rMS-RPBEl gives Sc2Rh5B2Si (P4/mbm, tetragonal) an average DOS within approximately ±0.4 eV of the Fermi level of 0.249 states/eV per atom.
r2SCAN+SOC gives WMoGe2Si2 (Amm2, orthorhombic) an average DOS within approximately ±0.4 eV of the Fermi level of 0.149 states/eV per atom.
DFT (r2SCAN) predicts that dititanium carbide (I4_1/amd, tetragonal) has an average DOS within approximately ±0.4 eV of the Fermi level of 0.493 states/eV per atom.
r2SCAN+SOC gives neutral antisite Ge on the Si sublattice (site 4 of 4) in Ge7Si4C (Cm, monoclinic) (36 atoms/cell) an average DOS within approximately ±0.4 eV of the Fermi level of 0.066 states/eV per atom.
MGGAC predicts that Ra2ScPtO6 (Fm-3m) has an average DOS within approximately ±0.4 eV of the Fermi level of 0.581 states/eV per atom.
DFT-PBEsol predicts that ScCo2Al (Pm-3m, cubic) has an average DOS within approximately ±0.4 eV of the Fermi level of 0.477 states/eV per atom, a Voigt–Reuss–Hill shear modulus of 84.60 GPa, a Young's modulus (Voigt–Reuss–Hill average) of 215.3 GPa, a C11 of 255.1 GPa, a C12 of 109.1 GPa and a C44 of 93.38 GPa.
BEEF-vdW gives a S dopant on a Se site (3-fold site) in LaZr4Se8 (R-3m, rhombohedral) (1 out of 16) an average DOS within approximately ±0.4 eV of the Fermi level of 0.452 states/eV per atom.
DFT-PBEsol predicts that an I dopant on a Te site in palladium ditelluride (P-3m1, trigonal) (with 8.33% iodine) has an average DOS within approximately ±0.4 eV of the Fermi level of 0.490 states/eV per atom.
DFT-PBEsol gives Mo2Ir3Co3 (P-6m2) an average DOS within approximately ±0.4 eV of the Fermi level of 0.803 states/eV per atom, a spin polarization ratio near the Fermi energy of 3.69 % and a largest on-site spin moment of 0.586 μ_B.
hybrid DFT (HSE06) predicts that a Cd dopant on a Zn site in HfZnAl2 (P4/mmm, tetragonal) (1 out of 8) has an average DOS within approximately ±0.4 eV of the Fermi level of 0.213 states/eV per atom.
HISS gives a Hf dopant on a Sc site (3-fold site) in Sc3P2Bi (P6_3/mmc, hexagonal) (1 out of 18) an average DOS within approximately ±0.4 eV of the Fermi level of 0.253 states/eV per atom.
DFT (LDA) predicts that 4H(b)-tantalum(IV) selenide has an average DOS within approximately ±0.4 eV of the Fermi level of 0.522 states/eV per atom.
optB88-vdW gives Nb2WCN2 (P-6m2) an average DOS within approximately ±0.4 eV of the Fermi level of 0.257 states/eV per atom.
hybrid DFT (HSE06) gives a Hg dopant on an In site (9-fold site) in Sr2In3 (C2/m, monoclinic) (1 out of 18) an average DOS within approximately ±0.4 eV of the Fermi level of 0.604 states/eV per atom.
r2SCAN+SOC gives a Pd dopant on a Zr site in CdI2-type zirconium(IV) telluride (1 out of 9) an average DOS within approximately ±0.4 eV of the Fermi level of 0.321 states/eV per atom.
DFT-PBEsol predicts that a Hf dopant on a Zr site in Zr4Nb2C3N3 (C2/m, monoclinic) (1 out of 12) has an average DOS within approximately ±0.4 eV of the Fermi level of 0.265 states/eV per atom.
TASK gives a Zn dopant on a Cu site in MgScCu2 (P4/mmm, tetragonal) (1 out of 16) an average DOS within approximately ±0.4 eV of the Fermi level of 0.445 states/eV per atom.
DFT-PBEsol gives a W dopant on a Mo site (next to 12 Al) in Mo2NiAl5 (P4/mmm, tetragonal) (1 out of 8) an average DOS within approximately ±0.4 eV of the Fermi level of 0.661 states/eV per atom, a spin polarization ratio near the Fermi energy of -2.33 %, a net spin magnetic moment per cell of 0.295 μ_B and a largest on-site spin moment of 0.049 μ_B.
BEEF-vdW predicts that SCOC (I4/mmm, tetragonal) has an average DOS within approximately ±0.4 eV of the Fermi level of 0.132 states/eV per atom.
r2SCAN+rVV10 gives a neutral Co monovacancy in Y2RhCoC (P4/mmm, tetragonal) (30 atoms/cell) an average DOS within approximately ±0.4 eV of the Fermi level of 0.594 states/eV per atom.
DFT (LDA) gives PtPd14Bi (Amm2, orthorhombic) an average DOS within approximately ±0.4 eV of the Fermi level of 1.533 states/eV per atom.
MS0 gives TiPt3Se8 (P-3m1, trigonal) an average DOS within approximately ±0.4 eV of the Fermi level of 0.197 states/eV per atom.
hybrid DFT (HSE06) predicts that a neutral B monovacancy (3-fold site) in Ti2NbB4 (Immm, orthorhombic) (35 atoms/cell) has an average DOS within approximately ±0.4 eV of the Fermi level of 0.243 states/eV per atom.
DFT-PBEsol gives neutral antisite Ta on the Mo sublattice in Ta2W3MoN6 (P3m1, trigonal) (48 atoms/cell) an average DOS within approximately ±0.4 eV of the Fermi level of 0.585 states/eV per atom.